β-Si₃N₄, Mn_Si, charge -2, spin 5/2, about Cs symmetry, nucleus: Mn with 4 N at 1.97 to 1.99 Å, part of the defect and with the most spin
functional: r2SCAN on HSE06 geometries
remark: not checked against measurements
e²Qq/h (⁵⁵Mn): 13.7 MHz

ZnGaInO₄ [#10], Mn_Ga, Ga and Zn ordered in rows, charge 0, spin 2, about Cs symmetry, nucleus: Mn with 5 O at 1.90 to 1.97 Å, part of the defect and with the most spin
functional: DD-PBE0 on HSE06 geometries
remark: not checked against measurements
e²Qq/h (⁵⁵Mn): 57.7 MHz

monoclinic Ga₂O₃, Mn_Ga, charge +1, spin 3/2, on the Ga site with 6 O at a mean 2.00 Å, about Cs symmetry, nucleus: Mn with 6 O at 1.87 to 1.97 Å, part of the defect and with the most spin
functional: DD-PBE0 on HSE06 geometries
remark: not checked against measurements
e²Qq/h (⁵⁵Mn): 8.88 MHz

diamond cubic Si, Mn_Si, charge -1, spin 2, about Cs symmetry, nucleus: Mn with 4 Si at 2.43 to 2.47 Å, part of the defect and with the most spin
functional: PBEsol on HSE06 geometries
remark: not checked against measurements; may be spin-contaminated
e²Qq/h (⁵⁵Mn): 52.6 MHz

4H-SiC [#186], Mn_Si, 4H polytype, charge -2, spin 5/2, on the hexagonal site of Si, about C3v symmetry, nucleus: Mn with 4 C at 2.06 to 2.07 Å, part of the defect and with the most spin
functional: HSE
remark: not checked against measurements
e²Qq/h (⁵⁵Mn): 2.64 MHz
nuclear quadrupole coupling asymmetry η: 0.00

wurtzite ZnO [#186], Mn_Zn, charge +2, spin 3/2, about Cs symmetry, nucleus: Mn with 4 O at 1.77 to 1.82 Å, part of the defect and with the most spin
functional: PBEsol on HSE06 geometries
remark: not checked against measurements
e²Qq/h (⁵⁵Mn): 68.5 MHz

monoclinic HfO₂ [#14], Mn_Hf, charge +2, spin 5/2, about C1 symmetry, nucleus: Mn with 6 O at 1.83 to 2.05 Å, part of the defect and with the most spin
functional: PBEsol on HSE06 geometries
remark: not checked against measurements
e²Qq/h (⁵⁵Mn): 18.9 MHz